According to r²SCAN+U+rVV10, triclinic C<sub>12</sub>H<sub>14</sub>MnN<sub>4</sub>O<sub>14</sub> [P-1, #2] has a nearest neighbours (O–H) of 0.97 Å, a nearest neighbours (C–H) of 1.08 Å, a nearest neighbours (O–N) of 1.23 Å, a nearest neighbours (C–O) of 1.25 Å, a nearest neighbours (C–N) of 1.36 Å and a nearest neighbours (Mn–O) of 2.11 Å.

At the DFT (r2SCAN) level, hexagonal Ti<sub>6</sub>AlP<sub>2</sub> [P-62m, #189] shows a unscreened plasma energy of free electrons of 2.27 eV, a least unscreened plasma energy over polarisations of 1.83 eV, a lowest plasmon of 18.91 eV, a plasmonic quality −ε1/ε2 at 633 nm of 0.29, a sunlight absorbed by an opaque piece of 43 % and a daylight through a 10 nm film of 31 %.